Formula  Functional  Remark  Result
Ta(100)/CaSe(100)  r²SCAN+rVV10  this method failed a lab check: work of separation  ideal work of separation (W_sep) 1.09 J/m²
NdZn(100)/ScAlN2(010) [wurtzite (10-10)]  r²SCAN+rVV10  this method failed a lab check: work of separation  ideal work of separation (W_sep) 2.05 J/m²
AlNbO4(001)/t-ZrO2(101)  r²SCAN+rVV10  -  ideal work of separation (W_sep) 1.75 J/m²; minimum interfacial distance 2.02 Å; interface dipole barrier 0.345 eV
ThTe(110)/Cu(111), lattice match 2  r²SCAN+rVV10  -  ideal work of separation (W_sep) 2.25 J/m²; minimum interfacial distance 2.69 Å; contact potential difference (CPD) -2.31 eV
PaIr3(100)/ZrH2(101)  r²SCAN+rVV10  -  ideal work of separation (W_sep) 4.10 J/m²; minimum interfacial distance 1.76 Å; contact potential difference (CPD) 1.37 eV
SrPd2(111)/LaRh2(111)  r²SCAN+rVV10  -  ideal work of separation (W_sep) 2.95 J/m²; minimum interfacial distance 2.74 Å; contact potential difference (CPD) -0.766 eV
Pm-3m NbIr3(110) on R-3m GaGeTe(0001)  r²SCAN+rVV10  this method failed a lab check: work of separation  ideal work of separation (W_sep) 1.47 J/m²
VH2(111)/Cu(111)  r²SCAN+rVV10  -  ideal work of separation (W_sep) 2.40 J/m²; minimum interfacial distance 1.80 Å; contact potential difference (CPD) -0.362 eV
Fm-3m Pt(110) on Fddd Sc2Te3(001)  r²SCAN+rVV10  this method failed a lab check: work of separation  ideal work of separation (W_sep) 2.12 J/m²
MgWO4(110)/InP(110)  r²SCAN+rVV10  -  ideal work of separation (W_sep) 0.457 J/m²; minimum interfacial distance 2.15 Å; interface dipole barrier -0.267 eV
SrPd5(10-10)/InP(110)  r²SCAN+rVV10  this method failed a lab check: work of separation  ideal work of separation (W_sep) 2.83 J/m²
P63/mmc Sc2O2S(0001) on P-3m1 SnSe2(0001)  r²SCAN+rVV10  -  ideal work of separation (W_sep) 0.266 J/m²; minimum interfacial distance 3.11 Å; interface dipole barrier -0.131 eV
GdAlO3(100)/cubic HfO2(110)  r²SCAN+rVV10  -  ideal work of separation (W_sep) 2.32 J/m²; minimum interfacial distance 2.14 Å; interface dipole barrier -0.681 eV
NdAlO3(10-14)/SrTiO3(110)  r²SCAN+rVV10  -  ideal work of separation (W_sep) 3.27 J/m²; minimum interfacial distance 1.90 Å; interface dipole barrier 0.366 eV
Fm-3m Cu(100) on P-6m2 NbN(10-10)  r²SCAN+rVV10  -  ideal work of separation (W_sep) 2.39 J/m²; minimum interfacial distance 1.98 Å; contact potential difference (CPD) -1.01 eV
Nd2O2Se(01-11)/tetragonal BaTiO3(100)  r²SCAN+rVV10  -  ideal work of separation (W_sep) 1.59 J/m²; minimum interfacial distance 1.96 Å; interface dipole barrier -0.573 eV
SnSe(010) (Cmcm)/RuSe2(100)  r²SCAN+rVV10  -  ideal work of separation (W_sep) 0.704 J/m²; minimum interfacial distance 2.81 Å; interface dipole barrier -0.639 eV
NdPO4(001)/hexagonal MoTe2(0001)  r²SCAN+rVV10  -  ideal work of separation (W_sep) 0.354 J/m²; minimum interfacial distance 3.11 Å; interface dipole barrier -0.0149 eV
CrO2(110)/TiN(100)  r²SCAN+rVV10  -  ideal work of separation (W_sep) 2.99 J/m²; minimum interfacial distance 1.76 Å; contact potential difference (CPD) 3.19 eV
Sb(0001) on Mo2C(111) (ζ-Fe2N structure)  r²SCAN+rVV10  -  separation work 1.89 J/m²; Young–Dupré contact angle 0 deg; interfacial spacing d 1.29 Å
Ta(110) bonded to brookite-structured TiO2(110)  r²SCAN+rVV10  this method failed a lab check: a work of adhesion's change between two substrates  separation work 2.61 J/m²; interfacial work of adhesion (bounded above by 2γ of the metal) 2.61 J/m²; Young–Dupré contact angle 95.0 deg
Sr(0001)/monoclinic MoO2(10-1)  r²SCAN+rVV10  -  ideal work of separation (W_sep) 2.32 J/m²; minimum interfacial distance 2.35 Å; contact potential difference (CPD) -1.95 eV
TaGe2(0001)/As2O5(101)  r²SCAN+rVV10  this method failed a lab check: work of separation  ideal work of separation (W_sep) 2.16 J/m²
PrOI(001)/CuInS2(110)  r²SCAN+rVV10  -  ideal work of separation (W_sep) 0.186 J/m²; minimum interfacial distance 3.57 Å; interface dipole barrier -0.222 eV